DFT results

PBEsol on rescaled r2SCAN geometries gives an extra F atom in amorphous Ru70Ta30 (in one cell, at the highest saddle of the easiest endless path, with nearby atoms Ru 2.10, Ru 2.19, Ru 2.40, Ta 2.45, Ta 2.46, Ru 2.54 Å away, without zero-point energy) (remark: not checked against measurements; a most stable site has a host atom moved to another place, and a lower one may have been missed; for H in metallic glasses such barriers are mostly above the measured ones; a learned potential made the glass) an activation barrier for diffusion of 2.21 eV. PBEsol on rescaled r2SCAN geometries predicts that an added chlorine atom in amorphous Ir45Ta55 (averaged over structural models, ZPE neglected) (remark: not checked against measurements; the glass itself settled at a site, which makes this unsure; a most stable site has a host atom moved to another place, and a lower one may have been missed; an unconverged hop may be higher; a site's energy may be too low, if the glass itself settled; for H in metallic glasses such barriers are mostly above the measured ones; a learned potential made the glass) has an activation barrier for diffusion of 2.50 eV. RPBE on rescaled r2SCAN geometries gives an added boron atom in amorphous TiN (in one cell, at the highest saddle of the easiest endless path, with nearby atoms N 1.43, Ti 2.33, Ti 2.36, Ti 2.38, Ti 2.38, Ti 2.76, Ti 2.84 Å away, without zero-point energy) (remark: not checked against measurements; the glass itself settled at a site, which makes this unsure; a most stable site has a host atom moved to another place, and a lower one may have been missed; an unconverged hop may be higher; for H in metallic glasses such barriers are mostly above the measured ones; a learned potential made the glass) an activation barrier for diffusion of 1.96 eV. PBEsol on rescaled r2SCAN geometries predicts that an added fluorine atom in amorphous Ru72B28 (averaged over structural models, ZPE neglected) (remark: not checked against measurements; a most stable site has a host atom moved to another place, and a lower one may have been missed; a site's energy may be too low, if the glass itself settled; for H in metallic glasses such barriers are mostly above the measured ones; a learned potential made the glass) has an activation barrier for diffusion of 2.02 eV. RPBE on rescaled r2SCAN geometries predicts that an added fluorine atom in amorphous TaN (averaged over structural models, ZPE neglected) (remark: not checked against measurements; a most stable site has a host atom moved to another place, and a lower one may have been missed; an unconverged hop may be higher; leaves out a cell with no converged saddle; for H in metallic glasses such barriers are mostly above the measured ones; a learned potential made the glass) has an activation barrier for diffusion of 2.92 eV. r²SCAN predicts that an added sulfur atom in amorphous Ta4N5 (in one cell, at the highest saddle of the easiest endless path, with nearby atoms N 1.96, Ta 2.40, Ta 2.46, Ta 2.47, Ta 2.76 Å away, without zero-point energy) (remark: not checked against measurements; a most stable site has a host atom moved to another place, and a lower one may have been missed; for H in metallic glasses such barriers are mostly above the measured ones; a learned potential made the glass) has an activation barrier for diffusion of 3.95 eV.